Hf2CoNi (Fm-3m) was studied in r2SCAN meta-GGA, where its reflectivity at 450 nm equals 41 %, its reflectivity at 550 nm equals 47 %, its reflectivity at 633 nm equals 48 % and its reflectivity at 650 nm equals 49 %.
Within r2SCAN meta-GGA, AgCuSe2 (C2/m) is found to have a B_0 of 40 GPa.
Sr4ScTi3O12 (Im-3m) was studied in r2SCAN meta-GGA, where its theoretical band gap E_g equals 0.00 eV.
Within r2SCAN meta-GGA, La2MgPt3Si4 (P-4m2) is found to have a volume-normalised absorption cross-section of a small spherical particle in water over 400–700 nm of 17 μm²/μm³ and a volume-normalised absorption cross-section of a small spherical particle in water over 700–1350 nm of 8.8 μm²/μm³.
Y4MgAgAl2 (R-3m) was studied in r2SCAN meta-GGA, where its N_4d(E_F) of Y in states/(eV·Y atom) equals 1.20, its N_4d(E_F) of Ag in states/(eV·Ag atom) equals 0.14 and its N_3p(E_F) of Al in states/(eV·Al atom) equals 0.12.
Within r2SCAN meta-GGA, LaNiPdSi2 (I-4m2) is found to have an average net Bader charge per La atom of 1.56 e, an average net Bader charge per Ni atom of -0.35 e, an average net Bader charge per Pd atom of -0.93 e and an average net Bader charge per Si atom of -0.15 e.
Within r2SCAN meta-GGA, Mn12Rh4N (P2/m) is found to have a plasma frequency ω_p of 2.75 eV, a root mean square (RMS) electron velocity on the Fermi surface of 2.96 ×10⁵ m/s, a product of resistivity and mean free path of 21.1 ×10⁻¹⁶ Ω m², a lowest Drude plasma frequency of 2.56 eV, an ω_p,max of 3.03 eV and a ρλ along the most favorable axis of 18.1 ×10⁻¹⁶ Ω m².
Within r2SCAN meta-GGA, SbO2F (Cc) is found to have an elastic modulus c11 of 152 GPa, an elastic modulus c12 of -10.5 GPa, an elastic modulus c13 of 67.9 GPa, an elastic modulus c22 of 136 GPa, an elastic modulus c23 of 63.1 GPa and an elastic modulus c33 of 199 GPa.